Relaxed structures from a DFT study of these cases, among others:
- the reaction SnBr* + F* + HBr(g) → SnBr2* + HF(g) at a top Sn atom (originally bonded to 6 F) on SnF4(001)
- the reaction SnBr2* + 2 F* → Sn vacancy + SnF2Br2(g) at a top Sn atom (originally bonded to 6 F) on SnF4(001)
- the reaction Sn* + 4 F* → Sn vacancy + SnF4(g) at a top Sn atom (originally bonded to 6 F) on SnF4(001)
- the reaction Sn* + 4 F* + 2 HBr(g) → Sn vacancy + SnF2Br2(g) + 2 HF(g) at a top Sn atom (originally bonded to 6 F) on SnF4(001)
- the etch reaction SnF4(s) + 2 HBr(g) → SnF2Br2(g) + 2 HF(g) of bulk SnF4 (I4/mmm)
- the reaction SnBr* + F* + SiBr4(g) → SnBr2* + SiFBr3(g) at a top Sn atom (originally bonded to 6 F) on SnF4(001)
- the reaction Sn* + 4 F* + 2 SiBr4(g) → Sn vacancy + SnF2Br2(g) + 2 SiFBr3(g) at a top Sn atom (originally bonded to 6 F) on SnF4(001)
- a top Sn atom (originally bonded to 6 F) carrying 1 Br (the surface has 1 F fewer) on SnF4(001)

They can include metastable forms and reference structures, such as a clean host or a free molecule. Learned potentials proposed many of the starting structures, and made any amorphous part.

A slab (2 Br, 118 F and 30 Sn atoms), relaxed in r2SCAN+rVV10 with the first 40 atoms held:
150
Lattice="12.8433 0 0 0.0001 12.8432 0 0 0 30" pbc="T T F"
F 6.421 -0.001 6
F 2.568 1.284 6
F 11.558 2.568 6
F 7.705 3.852 6
F 3.853 5.136 6
F 0 6.421 6
F 8.99 7.705 6
F 5.137 8.99 6
F 1.284 10.274 6
F 10.274 11.558 6
Sn 6.421 -0.001 7.871
F 4.495 0.642 7.851
F 10.916 0.641 7.852
Sn 2.568 1.284 7.872
F 0.641 1.926 7.852
F 7.064 1.926 7.851
Sn 11.558 2.568 7.872
F 3.21 3.21 7.852
F 9.632 3.211 7.852
Sn 7.705 3.852 7.872
F 5.779 4.495 7.852
F 12.201 4.494 7.852
Sn 3.852 5.137 7.872
F 1.926 5.779 7.852
F 8.348 5.779 7.852
Sn -0.001 6.421 7.871
F 4.495 7.063 7.851
F 10.916 7.063 7.852
Sn 8.99 7.705 7.872
F 0.642 8.347 7.852
F 7.063 8.348 7.852
Sn 5.137 8.989 7.872
F 3.21 9.632 7.852
F 9.633 9.632 7.852
Sn 1.284 10.274 7.872
F 5.779 10.916 7.852
F 12.201 10.916 7.852
Sn 10.274 11.558 7.872
F 1.927 12.2 7.852
F 8.348 12.2 7.852
F 6.421 0.002 9.76
F 2.574 1.274 9.76
F 8.972 1.275 9.817
F 5.151 2.55 9.808
F 11.556 2.562 9.761
F 1.277 3.849 9.799
F 7.703 3.853 9.762
F 3.854 5.136 9.763
F 10.286 5.138 9.787
F 0.004 6.426 9.761
F 6.401 6.434 9.785
F 2.589 7.706 9.796
F 8.983 7.714 9.761
F 5.136 8.987 9.762
F 11.551 9.001 9.809
F 1.29 10.271 9.762
F 10.267 11.564 9.761
F 0.002 12.835 9.815
F 7.689 10.289 9.876
F 3.87 11.55 9.873
F 8.367 5.82 11.643
F 10.915 0.625 11.696
Sn 8.994 1.285 11.705
F 0.64 1.922 11.698
Sn 5.131 2.566 11.696
F 3.19 3.157 11.658
F 9.644 3.211 11.672
Sn 1.284 3.848 11.69
F 5.775 4.494 11.672
F 12.202 4.495 11.686
Sn 10.278 5.139 11.677
F 1.921 5.776 11.675
Sn 6.427 6.42 11.672
F 10.918 7.067 11.686
Sn 2.561 7.704 11.683
F 0.64 8.361 11.671
F 7.029 8.358 11.727
Sn 11.554 8.993 11.699
F 3.241 9.615 11.737
F 9.637 9.649 11.708
F 12.196 10.919 11.717
F 1.925 12.202 11.709
Sn 0.002 12.841 11.706
F 4.533 0.626 11.755
F 7.054 1.897 11.753
F 4.499 7.075 11.755
Sn 7.704 10.276 11.767
F 5.787 10.942 11.791
Sn 3.852 11.555 11.764
F 8.311 12.217 11.769
F 7.769 3.956 13.52
F 3.773 4.968 13.54
F 0.006 0.002 13.596
F 9.028 1.302 13.592
F 5.115 2.571 13.583
F 11.564 2.557 13.629
F 1.263 3.841 13.58
F 10.286 5.148 13.567
F 6.477 6.401 13.558
F 12.831 6.434 13.624
F 2.503 7.703 13.569
F 9.014 7.753 13.649
F 11.561 8.992 13.589
F 2.58 1.28 13.696
F 7.766 10.237 13.653
F 1.292 10.264 13.66
F 3.778 11.574 13.65
F 10.243 11.588 13.692
F 5.212 9.22 13.855
F 6.351 12.554 14.117
F 4.449 6.97 15.102
F 7.087 2.032 15.255
Sn 7.731 3.93 15.41
F 5.787 4.513 15.431
Sn 3.837 5.086 15.427
Sn 11.558 2.585 15.519
F 9.626 3.204 15.514
F 12.175 4.511 15.514
F 1.918 5.752 15.511
F 8.454 5.804 15.515
Sn 0.002 6.42 15.513
Sn 9.01 7.748 15.539
Sn 1.279 10.258 15.549
F 12.196 10.893 15.533
F 10.992 0.645 15.595
Sn 2.552 1.263 15.585
F 0.64 1.947 15.568
F 3.184 3.189 15.632
F 10.94 7.12 15.561
F 7.031 8.176 15.619
F 0.628 8.341 15.577
F 3.165 9.523 15.642
F 9.563 9.694 15.607
Sn 10.29 11.59 15.579
F 1.932 12.178 15.589
F 4.495 0.728 15.72
Sn 5.077 8.789 15.696
F 8.44 12.383 15.768
Sn 6.488 0.213 15.94
Br 5.827 10.803 17.093
F 7.686 3.933 17.286
F 3.929 5.222 17.293
F 11.533 2.63 17.392
F 0.017 6.378 17.386
F 9.024 7.738 17.414
F 4.819 8.047 17.42
F 1.25 10.288 17.424
F 2.476 1.246 17.46
F 10.382 11.532 17.452
Br 6.7 1.073 18.21

A slab (2 Br, 118 F and 30 Sn atoms), relaxed in r2SCAN+rVV10 with the first 40 atoms held:
150
Lattice="12.8433 0 0 0.0001 12.8432 0 0 0 30" pbc="T T F"
F 6.421 -0.001 6
F 2.568 1.284 6
F 11.558 2.568 6
F 7.705 3.852 6
F 3.853 5.136 6
F 0 6.421 6
F 8.99 7.705 6
F 5.137 8.99 6
F 1.284 10.274 6
F 10.274 11.558 6
Sn 6.421 -0.001 7.871
F 4.495 0.642 7.851
F 10.916 0.641 7.852
Sn 2.568 1.284 7.872
F 0.641 1.926 7.852
F 7.064 1.926 7.851
Sn 11.558 2.568 7.872
F 3.21 3.21 7.852
F 9.632 3.211 7.852
Sn 7.705 3.852 7.872
F 5.779 4.495 7.852
F 12.201 4.494 7.852
Sn 3.852 5.137 7.872
F 1.926 5.779 7.852
F 8.348 5.779 7.852
Sn -0.001 6.421 7.871
F 4.495 7.063 7.851
F 10.916 7.063 7.852
Sn 8.99 7.705 7.872
F 0.642 8.347 7.852
F 7.063 8.348 7.852
Sn 5.137 8.989 7.872
F 3.21 9.632 7.852
F 9.633 9.632 7.852
Sn 1.284 10.274 7.872
F 5.779 10.916 7.852
F 12.201 10.916 7.852
Sn 10.274 11.558 7.872
F 1.927 12.2 7.852
F 8.348 12.2 7.852
F 12.839 0.007 9.815
F 2.575 1.278 9.761
F 11.551 2.572 9.761
F 1.29 3.842 9.809
F 7.706 3.855 9.761
F 3.86 5.128 9.76
F 10.253 5.137 9.798
F 6.441 6.408 9.787
F 12.838 6.415 9.761
F 2.556 7.704 9.79
F 8.989 7.706 9.762
F 5.139 8.989 9.762
F 11.566 8.994 9.802
F 1.286 10.28 9.761
F 7.692 10.291 9.811
F 3.87 11.566 9.814
F 10.268 11.568 9.76
F 6.421 12.84 9.76
F 8.973 1.293 9.876
F 5.154 2.554 9.873
F 4.477 7.023 11.643
Sn 12.84 0.002 11.706
F 10.916 0.639 11.711
F 0.642 1.925 11.713
F 3.205 3.194 11.702
F 9.604 3.228 11.737
Sn 1.288 3.849 11.7
F 5.816 4.482 11.728
F 12.202 4.481 11.674
Sn 10.282 5.14 11.685
F 1.924 5.775 11.687
Sn 6.416 6.422 11.675
F 10.922 7.068 11.675
Sn 2.565 7.702 11.68
F 0.641 8.347 11.688
F 7.07 8.346 11.675
Sn 11.559 8.995 11.693
F 3.201 9.63 11.672
F 9.653 9.687 11.66
Sn 7.711 10.277 11.7
F 12.2 10.921 11.699
Sn 3.847 11.556 11.702
F 1.927 12.214 11.692
F 4.531 0.625 11.762
Sn 8.99 1.289 11.768
F 7.055 1.901 11.792
Sn 5.138 2.565 11.764
F 8.344 5.768 11.756
F 5.788 10.945 11.752
F 8.313 12.217 11.754
F 9.078 7.876 13.547
F 5.08 8.887 13.522
F 1.283 3.847 13.59
F 3.834 5.09 13.647
F 10.339 5.143 13.57
F 0.012 6.408 13.625
F 6.363 6.437 13.56
F 2.562 7.693 13.57
F 11.581 9.005 13.583
F 1.282 10.28 13.629
F 7.728 10.272 13.586
F 3.814 11.545 13.589
F 12.835 12.839 13.597
F 2.578 1.259 13.689
F 9.067 1.276 13.653
F 5.068 2.594 13.65
F 11.554 2.574 13.671
F 10.25 11.567 13.722
F 7.642 3.62 13.854
F 6.541 0.273 14.117
F 8.363 5.883 15.103
F 5.725 10.824 15.256
Sn 9.014 7.754 15.434
F 7.077 8.368 15.433
Sn 5.121 8.913 15.412
Sn 3.837 5.094 15.537
Sn 0.003 6.418 15.515
F 4.46 7.016 15.517
F 10.914 7.037 15.517
F 0.626 8.345 15.516
F 3.207 9.59 15.514
Sn 1.289 10.254 15.518
F 10.842 0.685 15.606
Sn 2.555 1.252 15.578
F 0.625 1.886 15.556
Sn 11.564 2.583 15.56
F 3.201 3.175 15.602
F 9.718 3.41 15.645
F 12.285 4.476 15.582
F 5.793 4.572 15.617
F 1.929 5.784 15.554
F 9.737 9.625 15.649
F 12.227 10.951 15.568
Sn 10.293 11.575 15.61
F 1.925 12.173 15.589
F 4.448 0.563 15.717
Sn 7.772 4.052 15.695
F 8.322 12.004 15.77
Sn 6.355 12.633 15.941
Br 7.185 1.985 17.089
F 8.916 7.617 17.299
F 5.168 8.915 17.288
F 11.584 2.552 17.435
F 7.974 4.81 17.42
F 3.821 5.108 17.412
F 12.835 6.458 17.388
F 1.308 10.215 17.392
F 2.492 1.285 17.453
F 10.388 11.599 17.485
Br 6.01 11.824 18.213

A slab (2 Br, 118 F and 30 Sn atoms), relaxed in r2SCAN+rVV10 with the first 40 atoms held:
150
Lattice="12.8433 0 0 0.0001 12.8432 0 0 0 30" pbc="T T F"
F 6.421 -0.001 6
F 2.568 1.284 6
F 11.558 2.568 6
F 7.705 3.852 6
F 3.853 5.136 6
F 0 6.421 6
F 8.99 7.705 6
F 5.137 8.99 6
F 1.284 10.274 6
F 10.274 11.558 6
Sn 6.421 -0.001 7.871
F 4.495 0.642 7.851
F 10.916 0.641 7.852
Sn 2.568 1.284 7.872
F 0.641 1.926 7.852
F 7.064 1.926 7.851
Sn 11.558 2.568 7.872
F 3.21 3.21 7.852
F 9.632 3.211 7.852
Sn 7.705 3.852 7.872
F 5.779 4.495 7.852
F 12.201 4.494 7.852
Sn 3.852 5.137 7.872
F 1.926 5.779 7.852
F 8.348 5.779 7.852
Sn -0.001 6.421 7.871
F 4.495 7.063 7.851
F 10.916 7.063 7.852
Sn 8.99 7.705 7.872
F 0.642 8.347 7.852
F 7.063 8.348 7.852
Sn 5.137 8.989 7.872
F 3.21 9.632 7.852
F 9.633 9.632 7.852
Sn 1.284 10.274 7.872
F 5.779 10.916 7.852
F 12.201 10.916 7.852
Sn 10.274 11.558 7.872
F 1.927 12.2 7.852
F 8.348 12.2 7.852
F -0.001 0 9.815
F 6.421 0 9.762
F 2.562 1.285 9.76
F 8.993 1.288 9.814
F 5.134 2.571 9.814
F 11.558 2.568 9.762
F 1.268 3.855 9.821
F 7.707 3.859 9.76
F 3.852 5.137 9.762
F 10.277 5.153 9.821
F 0 6.421 9.762
F 6.421 6.421 9.815
F 2.566 7.69 9.821
F 8.99 7.706 9.762
F 5.135 8.983 9.76
F 11.575 8.988 9.821
F 1.284 10.274 9.762
F 7.709 10.271 9.814
F 3.85 11.555 9.814
F 10.281 11.557 9.76
Sn 0 0 11.705
F 4.467 0.647 11.677
F 10.922 0.633 11.695
Sn 9.006 1.299 11.703
F 0.653 1.921 11.729
F 7.069 1.954 11.678
Sn 5.122 2.584 11.703
F 3.191 3.199 11.687
F 9.621 3.23 11.687
Sn 1.275 3.853 11.711
F 5.788 4.5 11.694
F 12.195 4.493 11.715
Sn 10.274 5.146 11.711
F 1.928 5.773 11.715
F 8.342 5.767 11.73
Sn 6.421 6.421 11.705
F 4.5 7.075 11.729
F 10.914 7.069 11.714
Sn 2.568 7.696 11.711
F 0.648 8.349 11.715
F 7.055 8.342 11.694
Sn 11.568 8.99 11.711
F 3.222 9.613 11.687
F 9.652 9.643 11.687
Sn 7.721 10.258 11.703
F 5.774 10.888 11.678
F 12.189 10.922 11.73
Sn 3.837 11.544 11.703
F 1.921 12.21 11.694
F 8.376 12.195 11.677
F 0 0 13.594
F 9.093 1.341 13.587
F 5.081 2.672 13.587
F 1.291 3.843 13.6
F 10.265 5.131 13.6
F 6.421 6.421 13.594
F 2.578 7.712 13.6
F 11.552 8.999 13.6
F 7.762 10.171 13.587
F 3.749 11.503 13.587
F 11.529 2.582 13.675
F 3.839 5.107 13.675
F 0 6.422 13.652
F 9.004 7.735 13.675
F 1.314 10.26 13.675
Br 6.421 -0.001 13.831
F 2.708 1.243 13.812
F 7.663 3.714 13.812
F 5.179 9.131 13.812
F 10.134 11.601 13.812
F 0.628 1.921 15.486
F 8.342 5.794 15.486
Sn -0.001 6.422 15.544
F 4.5 7.05 15.485
F 12.215 10.923 15.485
Sn 11.556 2.574 15.564
F 12.189 4.503 15.562
Sn 3.848 5.135 15.564
F 1.918 5.768 15.562
F 10.924 7.076 15.562
Sn 8.994 7.708 15.564
F 0.653 8.34 15.563
Sn 1.286 10.27 15.564
F 10.902 0.653 15.654
Sn 2.545 1.288 15.694
F 3.206 3.212 15.683
F 9.633 3.216 15.683
Sn 7.709 3.876 15.694
F 5.768 4.482 15.654
F 7.074 8.362 15.654
Sn 5.133 8.967 15.695
F 3.209 9.627 15.683
F 9.637 9.631 15.683
Sn 10.297 11.555 15.694
F 1.941 12.19 15.654
F 4.435 0.673 16.091
F 7.093 1.987 16.09
F 5.749 10.856 16.092
F 8.408 12.172 16.091
Sn 6.421 0.001 16.227
F 11.64 2.585 17.436
F 3.837 5.22 17.436
F 12.842 6.421 17.416
F 9.006 7.624 17.436
F 1.2 10.259 17.436
F 2.273 1.363 17.549
F 7.784 4.148 17.549
F 5.058 8.693 17.549
F 10.571 11.48 17.548
Br 6.422 0.001 18.623

A slab (2 Br, 118 F and 30 Sn atoms), relaxed in r2SCAN+rVV10 with the first 40 atoms held:
150
Lattice="12.8433 0 0 0.0001 12.8432 0 0 0 30" pbc="T T F"
F 6.421 -0.001 6
F 2.568 1.284 6
F 11.558 2.568 6
F 7.705 3.852 6
F 3.853 5.136 6
F 0 6.421 6
F 8.99 7.705 6
F 5.137 8.99 6
F 1.284 10.274 6
F 10.274 11.558 6
Sn 6.421 -0.001 7.871
F 4.495 0.642 7.851
F 10.916 0.641 7.852
Sn 2.568 1.284 7.872
F 0.641 1.926 7.852
F 7.064 1.926 7.851
Sn 11.558 2.568 7.872
F 3.21 3.21 7.852
F 9.632 3.211 7.852
Sn 7.705 3.852 7.872
F 5.779 4.495 7.852
F 12.201 4.494 7.852
Sn 3.852 5.137 7.872
F 1.926 5.779 7.852
F 8.348 5.779 7.852
Sn -0.001 6.421 7.871
F 4.495 7.063 7.851
F 10.916 7.063 7.852
Sn 8.99 7.705 7.872
F 0.642 8.347 7.852
F 7.063 8.348 7.852
Sn 5.137 8.989 7.872
F 3.21 9.632 7.852
F 9.633 9.632 7.852
Sn 1.284 10.274 7.872
F 5.779 10.916 7.852
F 12.201 10.916 7.852
Sn 10.274 11.558 7.872
F 1.927 12.2 7.852
F 8.348 12.2 7.852
F 0 0 9.83
F 6.421 0 9.758
F 2.574 1.283 9.762
F 8.994 1.282 9.82
F 5.136 2.57 9.799
F 11.561 2.565 9.761
F 7.703 3.843 9.762
F 1.282 3.851 9.818
F 3.854 5.138 9.762
F 10.274 5.132 9.82
F -0.001 6.421 9.761
F 6.422 6.421 9.806
F 2.57 7.71 9.819
F 8.989 7.704 9.762
F 5.139 8.998 9.762
F 11.56 8.991 9.818
F 1.282 10.277 9.761
F 7.707 10.273 9.799
F 3.849 11.561 9.819
F 10.269 11.559 9.762
Sn 0 0 11.72
F 4.539 0.631 11.715
F 10.913 0.632 11.716
Sn 8.993 1.283 11.71
F 0.65 1.924 11.718
F 7.047 1.877 11.712
Sn 5.135 2.574 11.687
F 3.21 3.211 11.698
F 9.64 3.203 11.708
Sn 1.283 3.855 11.708
F 5.788 4.494 11.693
F 12.199 4.486 11.709
Sn 10.274 5.135 11.71
F 1.921 5.784 11.701
F 8.341 5.756 11.701
Sn 6.422 6.421 11.696
F 4.502 7.086 11.701
F 10.922 7.058 11.702
Sn 2.569 7.708 11.71
F 7.055 8.349 11.694
F 0.645 8.356 11.709
Sn 11.56 8.988 11.708
F 3.204 9.64 11.707
F 9.633 9.632 11.698
Sn 7.708 10.269 11.688
F 12.193 10.918 11.719
F 5.796 10.966 11.712
Sn 3.85 11.559 11.709
F 1.93 12.211 11.715
F 8.304 12.212 11.714
F 0.001 0 13.608
F 8.949 1.248 13.597
F 5.153 2.559 13.572
F 7.722 3.736 13.649
F 1.291 3.856 13.595
F 10.279 5.115 13.598
F 3.858 5.193 13.619
F 6.422 6.421 13.583
F 8.985 7.649 13.62
F 2.565 7.728 13.597
F 11.553 8.987 13.595
F 5.121 9.106 13.648
F 7.691 10.285 13.573
F 3.893 11.594 13.597
F 2.653 1.27 13.668
F 11.554 2.527 13.682
F 0 6.421 13.66
F 1.29 10.317 13.681
F 10.191 11.573 13.668
F 3.26 3.272 15.528
Sn 7.685 3.703 15.537
F 5.793 4.481 15.495
Sn 3.898 5.222 15.51
F 8.337 5.675 15.522
Sn 0 6.422 15.549
F 4.506 7.168 15.521
Sn 8.945 7.621 15.51
F 7.05 8.362 15.495
Sn 5.158 9.139 15.536
F 9.584 9.571 15.528
F 10.87 0.604 15.62
F 4.676 0.693 15.606
Sn 2.709 1.305 15.556
F 6.954 1.775 15.583
F 0.713 1.901 15.552
Sn 11.609 2.515 15.57
F 9.643 3.135 15.622
F 12.211 4.472 15.577
F 1.943 5.807 15.566
F 10.901 7.037 15.567
F 0.632 8.371 15.575
F 3.2 9.707 15.62
Sn 1.234 10.328 15.569
F 12.13 10.941 15.553
F 5.89 11.068 15.581
Sn 10.135 11.538 15.556
F 1.973 12.239 15.62
F 8.167 12.151 15.606
Sn 6.422 12.842 16.675
F 2.648 1.423 17.424
F 11.628 2.517 17.442
F 7.61 3.825 17.405
F 3.929 5.215 17.382
F 0 6.423 17.421
F 8.914 7.629 17.383
F 5.233 9.018 17.404
F 1.215 10.324 17.441
F 10.197 11.42 17.425
Br 8.07 0.806 18.322
Br 4.773 12.037 18.322

A molecule (2 Br, 2 F and 1 Sn atoms), relaxed in r2SCAN+rVV10:
5
pbc="F F F"
Sn -0.008 0.047 -0.002
F -1.375 1.032 0.869
F 0.961 1.364 -0.962
Br -1.021 -1.497 -1.573
Br 1.442 -0.945 1.668
